DFT results

At the LAK on r2SCAN geometries level, an O atom (bonded to 2 In, 1 Ga and 1 Zn; 3.45 Å from the defect) at an O vacancy (charge 0; the missing O was bonded to 2 In, 1 Ga and 1 Zn; nearest metals Zn at 1.4 Å, In at 1.8 Å, In at 2.3 Å, Ga at 2.7 Å and Ga at 3.8 Å) in amorphous In-Ga-Zn-O (In:Ga:Zn = 2:3:1) (remark: such values missed their lab check; a learned potential made the glass) shows a ¹⁷O NMR quadrupolar coupling parameter C_Q of 2.98 MHz.

According to rev-vdW-DF2 on r2SCAN+rVV10 geometries, one Ne atom in SnO2 in the amorphous state (remark: not checked against measurements; a learned potential made the glass) has an insertion energy at the most favorable site (from the gas phase, negative when bound, median across 5 cells) of 0.71 eV.

At the RPBE//r2SCAN+rVV10 level, the reaction O2 → O* + O* (dissociative adsorption) on Ta(110) clean surface (lateral cell area of 1.23 nm²) (remark: not checked against measurements) shows a reaction energy with the separated reactants as the zero of energy, to the product of -9.21 eV.

According to r²SCAN, an O vacancy near the interface of orthorhombic HfO2(100) on amorphous Al2O3 (orthorhombic HfO2, 4.6 Å from interface 2, Hf CN = 3) (remark: one site in one model; a metastable level in HSE06; the same calculation in HSE06 missed its lab check) has an ε(0/-1) above the valence band of orthorhombic-phase HfO2 of 4.59 eV and an ε(-1/-2) above the valence band of orthorhombic-phase HfO2 of 4.36 eV.